Simulation summary

| Crystal | Space group | Functional | Electron effective mass [m_e] |
|---|---|---|---|
| Ag2CuAsSe4 | I-4 | HSE06 | 0.09 |